rhombohedral indium monoselenide, platinum in an interstitial position by r2SCAN+rVV10 -> distance from the Pt atom to its nearest neighbour, In (charge 0) 2.63 Å
hydroxylated (0001) surface of hexagonal La2O3 with 10.0 OH groups per nm², C atom (in C2H3O2; bonded to 2 O and C) of the adsorbed product of the step OH* + AcOH → OAc* + H2O, θ = 0.83 nm⁻² by PBEsol ΔSCF on r2SCAN+rVV10 geometries (remark: its lab check passed, but had no case like this; one of several forms of this termination; the surface is metastable, as it has a lower form; the product may have lower forms; a little less sure, as it converged slowly) -> core-level C 1s binding energy (from the vacuum level of the adsorbate-free surface, calibrated to one measured line) 292.50 eV
initially bare Si(100), with buckled dimers (p(2×2)), after adding 13.5 F per nm², one impact of a neutral 5 eV F atom, incident along the normal, aimed at a point 0.1 Å from the highest Si atom, on a line that passes 1.30 Å from F 0.8 Å above the top and 1.50 Å from F 0.6 Å above the top, slab at 0 K, depths below the host's highest atom, negative above it by r2SCAN molecular dynamics (remark: one trajectory, not a mean) -> distance from the projectile to its nearest atom (at 58.6 fs) 2.44 Å, distance from the projectile to its nearest atom (at 84.7 fs) 2.04 Å, distance from the projectile to its nearest atom (at 108.1 fs) 1.71 Å, distance from the projectile to its nearest atom (at 142 fs) 1.98 Å, distance from the projectile to its nearest atom (at 198.2 fs) 2.15 Å, distance from the projectile to its nearest atom (at 223.9 fs) 1.71 Å
H-terminated 4H-SiC(11-20), reaction NH3(g) + H* → NH2* + H2(g) (exchange with a surface group; the two bonds swap partners) at a surface Si atom, periodic cell with a 1.07 nm² cross section by r2SCAN+rVV10 -> change in the cell's outward dipole (at the transition state, from the surface before the step) 0.27 e Å, change in the cell's outward dipole (after the step, with any gaseous product gone, from the surface before the step) 0.15 e Å